First-principles data

According to PBEsol+D3(BJ), V_Te^{×} (site 1 of 2) in indium monotelluride [#187] (32-atom supercell, Te-rich conditions) (remark: doubtful: it includes the strain energy of another functional's geometry) has a ΔEf of 2.5 eV.

According to GGA-PBE, V_Sn^{×} (next to 6 Te) in Se1 Sn3 Te2 [#164] (pure-element reservoirs, 24-atom supercell) (remark: doubtful: it includes the strain energy of another functional's geometry) has a ΔEf of 0.3 eV.

At the GGA-PBEsol level, Ge_Si^{×} (site 1 of 2) in Ge1 O8 Si3 [#5] (pure-element reservoirs, 24-atom supercell) shows a ΔEf of 3.5 eV.

According to PET-OMat-S (machine-learned potential), V_Sn^{×} (next to 6 Se) in a sheet of S1 Se5 Sn3 (pure-element reservoirs, 27-atom supercell) has a ΔEf of 3.7 eV.

According to PBE+D3(BJ), Cu_i^{×} in Na1 Sb1 Sn1 [#186] (pure-element reservoirs, 24-atom supercell) (remark: doubtful: it includes the strain energy of another functional's geometry) has a ΔEf of 0.8 eV.

At the DFT-LDA level, V_B^{×} in nickel monoboride [#63] (24-atom supercell, B-rich conditions) (remark: doubtful: it includes the strain energy of another functional's geometry) shows a ΔEf of 0.4 eV.

At the GGA-PBE level, a neutral Zr vacancy in rock-salt ZrN [Fm-3m] (32-atom cell, Zr-rich) (remark: doubtful: it includes the strain energy of another functional's geometry) shows a ΔEf of 2.8 eV.

At the GGA-PBEsol level, V_Pd^{×} in Pd1 Pt3 Si4 [#6] (pure-element reservoirs, 32-atom supercell) (remark: doubtful: it includes the strain energy of another functional's geometry) shows a ΔEf of 2.1 eV.

According to PBE+D3(BJ), V_S^{×} in S1 Se1 W1 [#164] (pure-element reservoirs, 24-atom supercell) has a ΔEf of 3.7 eV.

At the MACE-MPA-0 (machine-learned potential) level, V_Ti^{×} (site 4 of 6) in Ti3 Zr2 [#8] (30-atom supercell, Ti-rich conditions) shows a ΔEf of 1.9 eV.

At the PET-OMat-S (machine-learned potential) level, a neutral N vacancy (next to 2 Al and 4 Sc) in ScAlN2 [P4/mmm] (32-atom cell, from the pure elements) shows a ΔEf of 3.5 eV.

At the r²SCAN level, V_Sr^{×} in Li1 O6 Sb1 Sr3 [#167] (pure-element reservoirs, 44-atom supercell) (remark: doubtful: it includes the strain energy of another functional's geometry) shows a ΔEf of 9.4 eV.

According to GGA-PBE, V_Sn^{×} in zeta′-Au5Sn (24-atom supercell, Sn-rich conditions) (remark: doubtful: it includes the strain energy of another functional's geometry) has a ΔEf of 1.0 eV.

At the GGA-PBE level, Cd_Se^{×} in Cd3 Se1 Te2 [#156] (pure-element reservoirs, 24-atom supercell) shows a ΔEf of 2.8 eV.

According to r²SCAN, V_Ni^{×} (next to 1 Ge and 2 Si) in Ge1 Ni2 Si1 Sr2 [#25] (pure-element reservoirs, 24-atom supercell) (remark: doubtful: it includes the strain energy of another functional's geometry) has a ΔEf of 1.0 eV.

According to GGA-PBE, a neutral As vacancy (site 3 of 4) in Al3PAs2 [Cm] (36-atom cell, from the pure elements) has a ΔEf of 4.0 eV.

According to GGA-PBE, a neutral Se-on-Sn antisite in Cd2SnSe3 [P-3m1] (24-atom cell, from the pure elements) has a ΔEf of 1.7 eV.

According to DFT-LDA, V_Te^{×} (site 3 of 4) in Ge1 Sc4 Te7 [#164] (pure-element reservoirs, 36-atom supercell) (remark: doubtful: it includes the strain energy of another functional's geometry) has a ΔEf of 3.5 eV.

At the GGA-PBE level, V_O^{×} in tin dioxide [#154] (27-atom supercell, Sn-rich conditions) (remark: doubtful: it includes the strain energy of another functional's geometry) shows a ΔEf of 0.0 eV.

At the r²SCAN level, a neutral Zn vacancy (site 3 of 4) in MgCdZn4O6 [P3m1] (36-atom cell, from the pure elements) shows a ΔEf of 5.8 eV.

At the GGA-PBE level, a neutral O vacancy in CaTaO3 [Pm-3m] (40-atom cell, from the pure elements) (remark: doubtful) shows a ΔEf of 4.7 eV.

At the GGA-PBE level, V_N^{×} in spinel germanium nitride (28-atom supercell, N-rich conditions) (remark: doubtful: it includes the strain energy of another functional's geometry) shows a ΔEf of 2.1 eV.

According to GGA-PBEsol, O_i^{×} in Al6 Fe1 [#63] (28-atom supercell, Al-rich conditions) has a ΔEf of -2.1 eV.

At the PET-OMAD-S (machine-learned potential) level, V_Ir^{×} in Ir1 La1 Si3 [#107] (pure-element reservoirs, 45-atom supercell) shows a ΔEf of 3.5 eV.